DFT results

MEAM (force field) gives TiPt5 (space group Cmmm) a Hill shear modulus of 75.24 GPa, a VRH Young's modulus of 206.2 GPa, a Poisson's ratio ν_H in the Hill approximation of 0.370, a longitudinal wave velocity of the polycrystalline aggregate of 4.428 km/s, a transverse elastic wave velocity in the polycrystal of 2.011 km/s and a Debye temperature Θ_D from the average sound velocity of 272.4 K. MACE-MPA-0 (machine-learned potential) predicts that HfZrCu₆ (space group #148) has a Hill shear modulus of 35.55 GPa, a VRH Young's modulus of 97.86 GPa, a C11 of 185.0 GPa, a C12 of 106.8 GPa, a C13 of 83.57 GPa and a C33 of 278.5 GPa. PET-OMAD-S (machine-learned potential) gives BaGeP₂ (space group #122) a Hill shear modulus of 20.32 GPa, a VRH Young's modulus of 53.27 GPa, a C11 of 105.8 GPa, a C12 of 48.71 GPa, a C13 of 28.18 GPa and a C33 of 47.19 GPa. PET-OMAD-S (machine-learned potential) gives CdGePAs (space group I212121) a Hill shear modulus of 30.03 GPa, a VRH Young's modulus of 78.09 GPa, a Poisson's ratio ν_H in the Hill approximation of 0.300, a longitudinal wave velocity of the polycrystalline aggregate of 4.524 km/s, a transverse elastic wave velocity in the polycrystal of 2.416 km/s and a Debye temperature Θ_D from the average sound velocity of 280.6 K. SevenNet-0 (machine-learned potential) predicts that CsAuZnSe2 (space group Cmme) has a Hill shear modulus of 5.20 GPa, a VRH Young's modulus of 14.11 GPa and a Poisson's ratio ν_H in the Hill approximation of 0.357. PET-OMat-S (machine-learned potential) predicts that Ga₆PSb₅ (space group #5) has a Hill shear modulus of 30.22 GPa, a VRH Young's modulus of 74.80 GPa, a Γ-point frequency of the computational cell's topmost phonon branch of 310.5 cm-1, a Poisson's ratio ν_H in the Hill approximation of 0.238, a theoretical Vickers hardness (H_v, empirical model) of 4.563 GPa and a longitudinal wave velocity of the polycrystalline aggregate of 4.119 km/s. PET-OMat-S (machine-learned potential) gives Hf2WTiC4 (space group R3m) a Hill shear modulus of 184.3 GPa, a VRH Young's modulus of 448.6 GPa, a C11 of 504.4 GPa, a C12 of 137.6 GPa, a C13 of 153.3 GPa and a C33 of 480.9 GPa. Stillinger-Weber (force field) gives Cd₂Hg₃S₃Se₂ (space group #44) a Hill shear modulus of 27.30 GPa, a VRH Young's modulus of 71.12 GPa, a Poisson's ratio ν_H in the Hill approximation of 0.303, a longitudinal wave velocity of the polycrystalline aggregate of 3.749 km/s, a transverse elastic wave velocity in the polycrystal of 1.994 km/s and a Debye temperature Θ_D from the average sound velocity of 223.5 K. MEAM (force field) gives Ni₂Cu₁₃ (space group #2) a Hill shear modulus of 56.22 GPa, a VRH Young's modulus of 149.7 GPa, a Poisson's ratio ν_H in the Hill approximation of 0.332, a longitudinal wave velocity of the polycrystalline aggregate of 4.994 km/s, a transverse elastic wave velocity in the polycrystal of 2.507 km/s and a Debye temperature Θ_D from the average sound velocity of 369.0 K. MACE-MPA-0+D3(BJ) (machine-learned potential) predicts that Ca₂AlGaO₅ (space group #1) has a Hill shear modulus of 72.72 GPa, a VRH Young's modulus of 186.2 GPa, a Γ-point frequency of the computational cell's topmost phonon branch of 791.6 cm-1, an energy relative to the composition-weighted average of Ca₂Ga₂O₅ and Ca₂Al₂O₅ in their Ima2 forms of 1.609 meV atom⁻¹, a Poisson's ratio ν_H in the Hill approximation of 0.280 and a longitudinal wave velocity of the polycrystalline aggregate of 7.708 km/s. MACE-MPA-0 (machine-learned potential) predicts that Mg₂Hf₂Pt₃ (space group #166) has a Hill shear modulus of 40.24 GPa, a VRH Young's modulus of 107.3 GPa, a C11 of 186.7 GPa, a C12 of 110.7 GPa, a C13 of 64.12 GPa and a C33 of 142.4 GPa. PET-OMat-S (machine-learned potential) gives InGa₅As₃Sb₃ (space group #8) a Hill shear modulus of 30.17 GPa, a VRH Young's modulus of 74.90 GPa, a Poisson's ratio ν_H in the Hill approximation of 0.241 and a theoretical Vickers hardness (H_v, empirical model) of 4.556 GPa.